Calculated properties

We ran HISS on •Si(Si)_3 with added OH near the interface between Al2O3 and Si(001) (bottom interface Si(001)/Al2O3, no. 2, 0.6 Å on the Si side) (remark: one site in one model; the site was built around H, so may be tight; a lower structure may be missing; its depth differs with its charge; not checked against measurements) and found that its binding energy (positive if bound) relative to a free OH radical, charge 0 before and after is 4.89 eV, its binding energy (positive if bound) relative to a free OH radical, Fermi level at the VBM of Si is 4.76 eV, its Eb (>0 bound, free OH radical reference) at midgap EF of Si is 4.89 eV and its binding energy (positive if bound) relative to a free OH radical, Fermi level at the CBM of Si is 4.59 eV. When an In dangling bond (backed by two P and one O) with added OH near the interface of Al2O3 on In-terminated InP(001) (InP side of interface 2 with Al2O3 (lower InP(001) face, cation-terminated), distance 0.3 Å) is calculated with DFT-HSE06 (remark: one site in one model; the site was built around H, so may be tight; a lower structure may be missing; the passivant also bonds to other atoms; not checked against measurements), the binding energy (positive if bound) relative to a free OH radical, charge 0 before and after is 4.16 eV.